{"formula": "Na3FeAs2", "sg": "Ibam", "xc": "r2SCANh", "volume [Å³ per atom]": 23.1}
{"formula": "PtMn5As2", "sg": "Amm2", "xc": "r2SCAN+rVV10", "remark": "the magnetic order is undecided", "magnetic moment [μB per atom]": 0.46}
{"formula": "Hf5Te12", "sg": "C2/m", "case": "no spin", "xc": "rev-vdW-DF2", "density [g/cm³]": 7.74, "states at Fermi level [per eV per atom]": 0.27}
{"formula": "pentlandite Co9S8", "xc": "DFT (r2SCAN)", "density [g/cm³]": 5.69, "cohesive energy [eV/atom]": 4.32, "states at Fermi level [per eV per atom]": 0.298, "observed": "density 5.22 g/cm³ (cobalt pentlandite, natural mineral, some Fe and Ni replacing Co), cohesive energy 4.23 eV per atom"}
{"formula": "TbInZrS5", "sg": "Pnma", "xc": "r2SCAN+rVV10", "density [g/cm³]": 4.98, "energy above competing phases [meV/atom]": 71}
{"formula": "NbYO4", "sg": "P2/c", "case": "metal: Li", "xc": "DFT (r2SCAN)", "reduction limit against Li [V]": 1.35, "capacity for Li of the first step of reduction [mAh/g]": 119}
{"formula": "WNF", "sg": "I41/a", "xc": "DFT (r2SCAN)", "theoretical band gap [eV]": 0.00}
{"formula": "Y2CaO4", "sg": "Fd-3m", "xc": "r2SCANh", "magnetic moment [μB per atom]": 0.00}
{"formula": "GaPdAg3O4", "sg": "P2/m", "xc": "DFT (r2SCAN)", "formation energy [eV per atom]": -0.79}
{"formula": "BaSO4", "sg": "F-43m", "xc": "hybrid DFT (HSE06)", "theoretical band gap [eV]": 6.15}
{"formula": "Fe3VTi2Ge3", "sg": "Pnma", "xc": "DFT (r2SCAN)", "formation energy [eV per atom]": -0.40}
{"formula": "Lu3O4", "sg": "P2_1/c", "xc": "DFT (r2SCAN)", "density [g/cm³]": 9.24, "energy above competing phases [meV/atom]": 62, "cohesive energy [eV/atom]": 7.09}
{"formula": "BaNi2HfO6", "sg": "P1", "xc": "r2SCAN+U", "remark": "the magnetic order is undecided", "largest atomic moment [μB]": 1.70, "magnetisation [T]": 0.05, "lead of parallel spins over the best other order [meV per magnetic atom]": -34.5}
{"formula": "BiCdAs", "sg": "I2_12_12_1", "case": "(0 1 0)-oriented surface", "xc": "r2SCAN+rVV10", "surface energy [J/m²]": 0.58}
{"formula": "Cr3FeN8", "sg": "P-6m2", "xc": "DFT (r2SCAN)", "remark": "the magnetic order is undecided", "magnetic moment [μB per atom]": 0.00}
{"formula": "VCa4O5", "sg": "R-3m", "xc": "hybrid DFT (HSE06)", "theoretical band gap [eV]": 2.85}
{"formula": "KClF6", "sg": "R-3", "case": "(11-20) surface", "xc": "DFT (r2SCAN)", "surface energy [J/m²]": 0.09}
{"formula": "Rh2Ni2O5", "sg": "P1", "xc": "r2SCAN+U", "volume [Å³ per atom]": 10.0}
{"formula": "Fe4Lu2GeSiC2", "sg": "Amm2", "case": "double counting: fixed, bands: pbesol, kelvin: 600", "xc": "PBEsol+DMFT at 600 K with a fixed double counting, paramagnetic", "paramagnet's gap by DMFT [eV]": 0.0, "mass enhancement by DMFT": 1.93, "electronic heat capacity coefficient γ by DMFT, per formula unit [mJ/(mol K²)]": 61.6, "paramagnet's largest lasting local moment along one axis by DMFT [μB]": 0.68, "largest instantaneous local moment along one axis by DMFT [μB]": 1.84}
{"formula": "AgZr2B3", "sg": "R-3m", "case": "(0001)-oriented surface", "xc": "DFT (r2SCAN)", "work function [eV]": 3.40}
{"formula": "InTlO4H2", "sg": "R-3m", "case": "(0001)-oriented surface", "xc": "r2SCAN+rVV10", "remark": "may be polar", "surface energy [J/m²]": 1.54}
{"formula": "In2SiS5", "sg": "P2_1", "xc": "r2SCAN+rVV10", "theoretical band gap [eV]": 2.05}
{"formula": "C9S", "sg": "C2/m", "case": "(60-1) surface", "xc": "r2SCAN+rVV10", "surface energy [J/m²]": 0.20}
{"formula": "NiMn4", "sg": "I4/m", "case": "(1 2 1)-oriented surface", "xc": "DFT (r2SCAN)", "work function [eV]": 4.40}
{"formula": "TiCrSn4", "sg": "P6222", "xc": "DFT (r2SCAN)", "largest atomic moment [μB]": 3.31, "magnetisation [T]": 0.00, "size of the spin polarisation at Fermi level [%]": 0.00, "lead of parallel spins over the best other order [meV per magnetic atom]": -52}
{"formula": "Sr2N3H", "sg": "I41md", "case": "element: N", "xc": "r2SCAN, initial state alone", "mean initial-state estimate of the N 1s binding energy [eV]": 396.96, "range of the initial-state estimates of N 1s over the sites [eV]": 2.50}
{"formula": "Fe7O8", "sg": "P-1", "xc": "r2SCAN+U, by a search for non-collinear orders", "net moment with spins free to turn [μB per formula unit]": 0.00}
{"formula": "Bi3Cu", "sg": "P-3", "xc": "r2SCAN+rVV10", "density [g/cm³]": 9.79, "energy above competing phases [meV/atom]": 84, "cohesive energy [eV/atom]": 2.86, "states at Fermi level [per eV per atom]": 0.22}
{"formula": "In2MgSrO5", "sg": "P2_1/m", "xc": "DFT (r2SCAN)", "density [g/cm³]": 5.83, "energy above competing phases [meV/atom]": 112, "cohesive energy [eV/atom]": 4.79}
{"formula": "IrInCoS4", "sg": "C2/m", "xc": "r2SCAN+rVV10", "volume [Å³ per atom]": 18.8}
{"formula": "Al2FeTa", "sg": "R3m", "xc": "DFT (r2SCAN)", "volume [Å³ per atom]": 14.6}
{"formula": "Ir2CoSb", "sg": "I4/mmm", "xc": "r2SCAN with spin-orbit coupling, self-consistent", "self-consistent anisotropy constant K in r2SCAN [MJ/m³]": -3.96, "self-consistent anisotropy energy per magnetic atom in r2SCAN [meV]": -1.466}